low-density a-InGaZnO4 (ρ = 5.53 g/cm³), Zn atom (neighbours O at 1.91, 1.92 and 2.01 Å; H at 1.77 Å; nearest metal Zn at 3.13 Å; 1.77 Å from the defect) at an O vacancy holding two H (charge +1; as two H on metals; the missing O was bonded to 1 Ga and 2 Zn; nearest metals Zn at 1.8 Å, Ga at 2.2 Å, Zn at 2.5 Å, Zn at 3.3 Å and Ga at 3.7 Å) by HSE06 on r2SCAN geometries (remark: a learned potential made the glass; the structure isn't a minimum in HSE06; this form is never the stable one in HSE06) → net s spin on the atom (in its PAW sphere) -0.009 electrons, net p spin on the atom (in its PAW sphere) 0.015 electrons, net d spin on the atom (in its PAW sphere) 0.045 electrons
amorphous Ga2O3, Ga atom (neighbours O at 1.84, 1.89, 1.93, 2.03 and 2.07 Å; nearest metal Ga at 2.91 Å; 5.22 Å from the defect) at an O vacancy (charge +1; the missing O was bonded to 3 Ga; nearest metals Ga at 1.9 Å, Ga at 2.2 Å, Ga at 2.6 Å, Ga at 2.7 Å and Ga at 2.9 Å) by LAK on r2SCAN geometries (remark: a learned potential made the glass; this form is never the stable one in HSE06) → net s spin on the atom (in its PAW sphere) 0.002 electrons, net p spin on the atom (in its PAW sphere) 0.001 electrons, net d spin on the atom (in its PAW sphere) 0.001 electrons